hybrid DFT (HSE06) gives Zn3P2O8 (P-1, No. 2) (-2.25% uniaxial strain parallel to [010]) a maximum first-shell P–neighbour separation r_max of 1.549 Å and an average transverse strain of 0.847 %.
DFT-PBEsol predicts that ordered MnP0.25As0.75 (Pm, No. 6) (+2.4% uniaxial strain parallel to [001]) has a maximum first-shell P–neighbour separation r_max of 2.497 Å and an average transverse strain of -0.742 %.
hybrid DFT (HSE06) predicts that In2Ga3P5 (Cm) (+1.2% uniaxial strain along [010]) has a maximum first-shell P–neighbour separation r_max of 2.546 Å and an average transverse strain of -0.286 %.
DFT (r2SCAN) predicts that In3Al2B3P8 (P222, No. 16) (+1% isotropic strain within the (010) plane) has a maximum first-shell P–neighbour separation r_max of 2.483 Å and a (010) out-of-plane strain of -0.950 %.
hybrid DFT (HSE06) gives InGa4AlP6 (Pmm2, No. 25) (+1% uniaxial strain parallel to [001]) a maximum first-shell P–neighbour separation r_max of 2.520 Å and an average transverse strain of -0.304 %.
hybrid DFT (HSE06) predicts that Ge4RuP4 (P1, No. 1) (-2.25% uniaxial strain parallel to [100]) has a maximum first-shell P–neighbour separation r_max of 2.383 Å and an average transverse strain of 0.639 %.
hybrid DFT (HSE06) predicts that Ga3AlP2SbAs (P1, No. 1) (under an applied pressure of 4 GPa) has a maximum first-shell P–neighbour separation r_max of 2.393 Å and a relative volume change of -4.434 %.
DFT (r2SCAN) predicts that In2AlP3 (C2/m) (+2.25% biaxial strain in the (001) plane) has a maximum first-shell P–neighbour separation r_max of 2.823 Å and a (001) out-of-plane strain of -2.808 %.
DFT (r2SCAN) predicts that In3PAs2 (Imm2, No. 44) (+0.8% isotropic strain within the (001) plane) has a maximum first-shell P–neighbour separation r_max of 2.585 Å and a (001) out-of-plane strain of -0.876 %.
DFT (r2SCAN) predicts that La2CuP2O (C2/m, No. 12) (-0.5% isotropic strain within the (001) plane) has a maximum first-shell P–neighbour separation r_max of 2.320 Å and a (001) out-of-plane strain of 0.397 %.